Formula  Space group  Functional  Result
C12H18O2S  C2  r²SCAN + spin-orbit coupling  valence spin splitting 0.00 meV; conduction spin splitting 0.00 meV
YAsO3  R3m  r2SCAN meta-GGA  nearest neighbours (As–O) 1.80 Å; nearest neighbours (Y–O) 2.19 Å
Rh3PdB2  C2/m  r2SCAN meta-GGA  mean Bader charge (Rh) -0.14 e; mean Bader charge (Pd) -0.04 e; mean Bader charge (B) 0.24 e
CdBi2  C2/m  r²SCAN+rVV10  unscreened plasma energy of free electrons 5.83 eV; least unscreened plasma energy over polarisations 4.95 eV; lowest plasmon 12.64 eV; plasmonic quality −ε1/ε2 at 633 nm 0.98; sunlight absorbed by an opaque piece 22 %; daylight through a 10 nm film 16 %